Simulation summary

ZrAuInTe$_3$ (Cmcm) by SG4 -> density of states N(E) averaged over approximately E$_F$ ± 0.4 eV 0.244 states/eV per atom
CaBaGeS4 (P21/m), nitrogen substitutional on sulfur (site 1 of 3), 1 in every 16 substituted by LAK -> total spin moment per cell 1 μB, highest spin magnetic moment among all atomic sites 0.588 μB
hexagonal GeO$_2$, Zn at the Ge position, site fraction 1/9 by DFT (r2SCAN) -> unit-cell edge length a 5.056 Å, length of lattice vector c 5.624 Å, average distance from the dopant site to its 4 nearest neighbors 1.871 Å, ΔV$_{atom}$/V$_{atom}$ 1.125 %
FeZr$_2$Sc(110) surface (Pnma), 7.7 Å thick by HSE03 -> calculated band gap 0.00 eV
BiBaLi (P4/nmm), neutral Ba-site vacancy, pure-element reservoirs, 24-atom supercell by DFT (r2SCAN) (remark: doubtful) -> energy of formation 3.48 eV
CuKO$_2$ (Cmcm) by DFT-PBEsol -> calculated band gap 0.86 eV
MnPt2O6 (P-31m) by r²SCAN+rVV10 -> conduction-band effective mass 1.07 m₀
GeSe$_2$ (Fdd2), W at the Ge position (site 1 of 2), site fraction 1/12 by DFT (r2SCAN) (remark: doubtful) -> length of lattice vector c 7.419 Å
NiCoFe$_2$(11$\bar{2}$0) surface (R3m), 3.7 Å thick by PBEsol+DMFT -> largest persistent d-electron local moment in the paramagnet 2.699 μB, largest equal-time local magnetic moment of any d shell 2.869 μB
Sc2TeSe (P-6m2) by WC -> calculated band gap 0.00 eV
Au$_2$Pd$_{25}$Nb$_9$ (Cm), close dopant pair by DFT (r2SCAN) (remark: doubtful: the reference from which the result counts may be unsound) -> energy of the pair relative to the two isolated defects 0.098 eV
Hf$_4$ZnMg$_3$N$_8$ (C2) by SevenNet-0+D3(BJ) (machine-learned potential) -> speed of sound (shear waves, polycrystal) 2.860 km/s, Debye temperature Θ$_D$ from the average sound velocity 397.0 K
BiCaLi(100) surface (Pnma), 11.5 Å thick by DFT-PBEsol -> average nearest-neighbor distance 2.881 Å, vertical distance between the film's topmost and bottommost nuclei 13.20 Å, minimum atomic pair distance r$_{min}$ 2.673 Å
Zn$_2$SiO$_4$(100) surface (I$\bar{4}$2m), 9.4 Å thick by hybrid DFT (HSE06) -> calculated band gap 4.20 eV [expt.: bulk Zn2SiO4 (willemite, R-3): band gap = 5.4 eV]
CdZn3Se2Te2 (P3m1), (11-20) surface, 8.4 Å film by DFT-PBEsol -> IP 5.48 eV
In$_3$PtBa(100) surface (I4mm), 9.5 Å thick by DFT-PBEsol -> surface energy γ 0.76 J/m2
baddeleyite TiO$_2$, Rh at the Ti position, site fraction 1/8 by hybrid DFT (HSE06) -> calculated HOMO-LUMO energy gap ΔE$_{HL}$ 1.619 eV, total spin moment per cell 1 μB, highest spin magnetic moment among all atomic sites 0.652 μB
Ga$_2$B$_5$N$_6$P (R3m) by PET-OMAD-S (machine-learned potential) -> C$_{44}$ 145.8 GPa, Poisson's ratio from the Hill-averaged bulk and shear moduli 0.246, Vickers hardness H$_V$ from an empirical formula 22.86 GPa
Mg3Cd3Zn2O8 (Amm2), neutral Zn-on-Mg antisite (site 2 of 3), 32-atom cell, from the pure elements by DFT (r2SCAN) (remark: doubtful: it includes the strain energy of another functional's geometry) -> energy of formation 2.83 eV
Pt$_2$Te (C2/m), Pb at the Pt position (8-fold site), site fraction 1/24 by r²SCAN+rVV10+SOC -> density of states N(E) averaged over approximately E$_F$ ± 0.4 eV 0.446 states/eV per atom
GaTa$_5$B$_2$ (Fmmm), neutral Ga-site vacancy, pure-element reservoirs, 32-atom supercell by PET-MAD-S 1.6 (machine-learned potential) -> energy of formation 3.22 eV
Pt$_3$HfY$_2$Si$_4$ (P$\bar{4}$m2) by hybrid DFT (HSE06) -> density of states N(E) averaged over approximately E$_F$ ± 0.4 eV 0.253 states/eV per atom
BaScZn2 (P4/mmm), (110) surface, 10.0 Å film by optB88-vdW (remark: doubtful: it includes the strain energy of another functional's geometry) -> surface energy γ 0.93 J/m2
Sc$_6$SiSe$_5$(010) surface (C2/m), 17.2 Å thick by hybrid DFT (HSE06) -> calculated band gap 0.00 eV